Simulation summary

compound  system  functional  remark  result
an O vacancy with added N near the interface of amorphous HfO2 on amorphous SiO2  2.7 Å into the amorphous HfO2 from interface 1  HSE06  one site in one model  net spin magnetic moment in charge state -1 0.00 μ_B; length of the shortest bond formed by the N atom, with Hf, charge state -1 1.981 angstrom; IAO atomic charge of N for the defect in charge state -1 -0.92 e
V_Ga near the Al<sub>2</sub>O<sub>3</sub>/In<sub>0.5</sub>Ga<sub>0.5</sub>As(001) interface with As termination  8.4 Å into In<sub>0.5</sub>Ga<sub>0.5</sub>As from interface 2, lower As-terminated (001) In<sub>0.5</sub>Ga<sub>0.5</sub>As against Al<sub>2</sub>O<sub>3</sub>, site bonded to 4 As  HSE06  one site in one model  net spin magnetic moment in charge state -1 2 μ_B; shortest distance between As atoms on opposite sides of the vacancy, charge state -1 3.66 angstrom; largest Hirshfeld-projected spin on any one atom, an As atom, charge state -1 0.57 μ_B
an O vacancy near the interface of SiO2 on the polar faces of 4H-SiC (model 3)  5.2 Å into the amorphous SiO2 from interface 2, the C face, (000-1), of 4H-SiC against SiO2, at a site bonded to 2 Si  HSE06  one site in one model  net spin magnetic moment in charge state 0 0.00 μ_B; shortest distance between Si atoms on opposite sides of the vacancy, charge state 0 2.55 angstrom
an O vacancy with added 2 H near the interface of amorphous HfO2 on amorphous InGa3Zn2O8  0.7 Å into the amorphous InGa3Zn2O8 from interface 1  HSE06  one site in one model  net spin magnetic moment in charge state 0 0.00 μ_B
interstitial N near the interface of SiO2 on Si(001) (model 2)  1.3 Å into the Si from interface 1, bonded to 3 Si at charge +1, bonded to 3 Si at charge -1  HSE06  one site in one model  net spin magnetic moment in charge state +1 0.00 μ_B; length of the shortest bond formed by the N atom, with Si, charge state +1 1.703 angstrom; IAO atomic charge of N for the defect in charge state +1 -1.10 e
interstitial H near the interface of nitrided SiO2 on Si0.75Ge0.25(110) strained to Si  9.5 Å into the Si<sub>0.75</sub>Ge<sub>0.25</sub> from interface 1, 2 Si neighbours at charge +1, 1 Si at charge -1  HSE06  one site in one model  net spin magnetic moment in charge state +1 0.00 μ_B; length of the shortest bond formed by the H atom, with Si, charge state +1 1.598 angstrom; IAO atomic charge of H for the defect in charge state +1 -0.14 e
near-interface V_Si in the HfO<sub>2</sub>/SiO<sub>2</sub>/Si(110) gate stack  site coordinated to 4 Si in the Si layer, 6.5 Å below its upper (110) interface with SiO<sub>2</sub> (interface 1)  HSE06  one site in one model; a broken-symmetry spin state  net spin magnetic moment in charge state 0 0.00 μ_B; shortest distance between Si atoms on opposite sides of the vacancy, charge state 0 2.67 angstrom; largest Hirshfeld-projected spin on any one atom, an Si atom, charge state 0 -0.40 μ_B
interstitial H near the interface of SiO2 on relaxed Si0.25Ge0.75(001)  site in a-SiO<sub>2</sub> at 5.7 Å from interface no. 2, bound to 1 O in the +1 state and to 1 Si in the -1 state  HSE06  one site in one model; its depth differs with its charge  net spin magnetic moment in charge state -1 0.00 μ_B; length of the shortest bond formed by the H atom, with Si, charge state -1 1.496 angstrom; IAO atomic charge of H for the defect in charge state -1 -0.25 e
V_O near the GeO<sub>2</sub>/Ge(001) interface  at a depth of 0.4 Å in amorphous GeO<sub>2</sub> from interface 1, 2-fold coordinated by Ge  HSE06  one site in one model  net spin magnetic moment in charge state -2 0.00 μ_B; shortest distance between Ge atoms on opposite sides of the vacancy, charge state -2 3.51 angstrom
O vacancy plus H close to the interface between SiO<sub>2</sub> and a polar face of GaN  1.4 Å into amorphous SiO<sub>2</sub> from interface 2 (N face, (000-1), of GaN)  HSE06  one site in one model  net spin magnetic moment in charge state 0 1 μ_B; length of the shortest bond formed by the H atom, with Si, charge state 0 1.451 angstrom; IAO atomic charge of H for the defect in charge state 0 -0.17 e; largest Hirshfeld-projected spin on any one atom, an Si atom, charge state 0 0.47 μ_B
one HF molecule on free-standing graphene with a four-atom hole (one C and its three neighbours)  physisorbed  HSE06-D3(BJ) on r²SCAN+rVV10 geometries  -  total spin magnetic moment 1 μ_B
substitutional defect Lu_Mo in an unsupported 2H-MoS<sub>2</sub> sheet one monolayer thick  -  HSE06  such sites, shapes and spins missed their lab check  total spin magnetization for charge state -2 1 μ_B; shortest Lu–S bond length, charge state -2 2.57 angstrom; Bader charge of the Lu atom in charge state -2 1.74 e
interstitial H near the interface of orthorhombic HfO2(100) on amorphous Al2O3  0.2 Å into the amorphous Al2O3 from interface 1, bonded to 1 O at charge +1, bonded to 2 Al at charge -1  HSE06  one site in one model  net spin magnetic moment in charge state +1 0.00 μ_B; length of the shortest bond formed by the H atom, with O, charge state +1 0.982 angstrom; IAO atomic charge of H for the defect in charge state +1 0.38 e
interstitial Ga near the a-Al<sub>2</sub>O<sub>3</sub>/a-InGaZn<sub>4</sub>O<sub>7</sub> interface  0.2 Å into amorphous Al<sub>2</sub>O<sub>3</sub> from interface 1, bonded to 4 O at charge +3 and to 3 O + 2 Zn at charge +1  HSE06  one site in one model  net spin magnetic moment in charge state +2 1 μ_B; length of the shortest bond formed by the Ga atom, with O, charge state +2 1.853 angstrom; IAO atomic charge of Ga for the defect in charge state +2 0.60 e; largest Hirshfeld-projected spin on any one atom, an Ga atom, charge state +2 0.30 μ_B
N-decorated O vacancy near the interface of amorphous ZrO<sub>2</sub> on amorphous SiO<sub>2</sub>  1.2 Å deep in a-ZrO<sub>2</sub>, measured from interface 1  HSE06  one site in one model; the defect moves or rebonds away from this site  net spin magnetic moment in charge state +4 1 μ_B; length of the shortest bond formed by the N atom, with O, charge state +4 1.316 angstrom; IAO atomic charge of N for the defect in charge state +4 0.07 e; largest Hirshfeld-projected spin on any one atom, an N atom, charge state +4 0.53 μ_B
Al vacancy near the interface of SiO<sub>2</sub> on the polar faces of Al<sub>0.25</sub>Ga<sub>0.75</sub>N  0.6 Å into the Al0.25Ga0.75N from interface 1, the metal face, (0001), of Al0.25Ga0.75N against SiO2, at a site bonded to 3 N + 1 O  HSE06  one site in one model; the defect moves or rebonds away from this site  net spin magnetic moment in charge state +3 0.00 μ_B; shortest distance between N atoms on opposite sides of the vacancy, charge state +3 1.10 angstrom